First-principles data

[PBEsol] SnGe2SSeTe (Cm): maximum zone-centre vibrational frequency of the computational cell = 241.2 cm⁻¹, formation energy referenced to the Cm phases of Ge3SSeTe and Sn3SSeTe = 13.91 meV atom⁻¹
[r2SCAN] O6 Pb1 Se2 (P2_1/c, No. 14): maximum zone-centre vibrational frequency of the computational cell = 833.9 cm⁻¹
[rVV10] Ga1 Te3 Y1 (Cmc2_1, No. 36): maximum zone-centre vibrational frequency of the computational cell = 205.8 cm⁻¹
[r2SCAN] As3 Ga3 In3 P1 Sb2 (Cm, No. 8): maximum zone-centre vibrational frequency of the computational cell = 327.8 cm⁻¹, formation energy referenced to the Cm phases of In3Ga3Sb2P4 and In3Ga3Sb2As4 = 4.796 meV atom⁻¹